Crystal & Case & Method & Remark & Result \\
\hline
geminal-silanol-terminated α-quartz SiO$_2$(0001) (9.7 OH nm⁻²) & etch step (*O)2Si(OH)2 + H2O(g) + H2O(g) → (*O)Si(OH)3 + *OH + H2O(g) (H2O breaking the Si-O back bond, with a second H2O as the proton's relay), 1.44 nm² surface cell & transition-state theory on RPBE//r2SCAN+rVV10 & r2SCAN+rVV10 missed its lab check on barriers & common logarithm of the rate coefficient in s⁻¹ for crossing the barrier from the adsorbed state at 25 °C -29.1; common logarithm of the rate coefficient in s⁻¹ for crossing the barrier from the adsorbed state at 250 °C -11.6 \\
hydroxylated α-Al2O3(0001), with 15.3 bridging OH per nm² & reaction O-H* + O-BCl2* → (O)2BCl* + HCl (later ligand exchange; following O-H* + BCl3 → O-BCl2* + HCl; the grafted B is bonded to one O of the surface), 1.37 nm² cell & transition-state theory on HSE06-D3(BJ)//r2SCAN+rVV10 & r2SCAN+rVV10 missed its lab check on barriers & lg(k/s⁻¹) at 100 °C 6.6; lg(k/s⁻¹) at 200 °C 7.9; lg(k/s⁻¹) at 300 °C 8.7; lg(k/s⁻¹) at 400 °C 9.2 \\
clean Si(001)-(2×1) surface with Ge as the topmost atomic layer & reaction BH3(g) → BH2* + H* (dissociative adsorption) at the two atoms of one dimer (bare Ge and bare Ge), 2.36 nm² surface cell & transition-state theory on rev-vdW-DF2//r2SCAN+rVV10 & r2SCAN+rVV10 missed its lab check on barriers & log10 of the rate coefficient in s⁻¹ for crossing the barrier out of the adsorbed state at 400 °C 12.1; log10 of the rate coefficient in s⁻¹ for crossing the barrier out of the adsorbed state at 600 °C 12.3 \\
Si(001)-(2×1), bare except at the reaction site & reaction PH* → P* + H* (decomposition of an adsorbed fragment; the group's H moves to a surface Si atom that is two bonds from its site) bridging the two atoms of one dimer (Si and Si), 2.36 nm² surface cell & transition-state theory on RPBE//r2SCAN+rVV10 & r2SCAN+rVV10 missed its lab check on barriers; the path was followed in a higher electronic state & lg(k/s⁻¹) at 400 °C 6.7; lg(k/s⁻¹) at 600 °C 8.1; lg(k/s⁻¹) at 800 °C 9.0; lg(k/s⁻¹) at 1000 °C 9.6 \\
amorphous Si$_3$N$_4$ slab bearing 4.3 NH$_2$ and 4.3 NH per square nanometer of surface & etch step (*N)2SiF2 + HF(g) + H2O(g) → (*N)SiF3 + *NH + H2O(g) (HF breaking the Si-N back bond, with H2O as the proton's relay; once the site has reacted with 1 HF), Si center, neighbors before reaction F (1.59 Å), F (1.61 Å), N (1.73 Å) and N (1.75 Å), scission of the 1.73 Å bond, 1.16 nm² cell & transition-state theory on rev-vdW-DF2//r2SCAN+rVV10 & r2SCAN+rVV10 missed its lab check on barriers; its edge-sharing tetrahedra may be unusually reactive; one patch of a glass that a learned potential made; one site of one small amorphous model; the surface is metastable, as it has a lower form & common logarithm of the rate coefficient in s⁻¹ for crossing the barrier from the adsorbed state at 25 °C -9.3; common logarithm of the rate coefficient in s⁻¹ for crossing the barrier from the adsorbed state at 250 °C -0.4; common logarithm of the rate coefficient in s⁻¹ for crossing the barrier from the adsorbed state at 600 °C 4.2 \\
otherwise hydrogen-terminated Ge(001) 2x1 surface & reaction SnH3* → SnH* + H2(g) (elimination from an adsorbed fragment; the group's H leaves with one of its own H atoms) at the two atoms of one dimer (Ge-SnH3 and Ge-H), 2.56 nm² surface cell & transition-state theory on RPBE//r2SCAN+rVV10 & not checked against measurements; a higher saddle may lie on the way; a lower path may exist; the surface rearranged as it relaxed & lg(k/s⁻¹) at 300 °C 2.3; lg(k/s⁻¹) at 400 °C 3.9; lg(k/s⁻¹) at 500 °C 5.0 \\
clean Ge(001)-2×1 & reaction Ga (adatom) + Ge (top layer) → Ga (top layer) + Ge (adatom) (an adatom's exchange into the top layer), 2.56 nm² cell & transition-state theory on rev-vdW-DF2//r2SCAN+rVV10 & not checked against measurements & lg(k/s⁻¹) at 300 °C 6.7; lg(k/s⁻¹) at 400 °C 7.6; lg(k/s⁻¹) at 500 °C 8.3 \\
otherwise H-covered Si(001)-2×1, with one C atom in the nearest like top site that isn't bonded to the site & reaction SiH2Cl2(g) → SiH2Cl* + Cl* (dissociative adsorption) at the two atoms of one dimer (bare Si and bare Si), 2.36 nm² cell & transition-state theory on HSE06-D3(BJ)//r2SCAN+rVV10 & r2SCAN+rVV10 missed its lab check on barriers & log10 of the rate coefficient in s⁻¹ for crossing the barrier out of the adsorbed state at 800 °C 11.1; log10 of the rate coefficient in s⁻¹ for crossing the barrier out of the adsorbed state at 1000 °C 11.2 \\
clean Si(001)-(2×1) surface with Ge as the topmost atomic layer & reaction Te (adatom) + Ge (top layer) → Te (top layer) + Ge (adatom) (an adatom's exchange into the top layer), 2.36 nm² surface cell & transition-state theory on RPBE//r2SCAN+rVV10 & not checked against measurements & lg(k/s⁻¹) at 400 °C 6.0; lg(k/s⁻¹) at 600 °C 7.6; lg(k/s⁻¹) at 800 °C 8.6; lg(k/s⁻¹) at 1000 °C 9.2 \\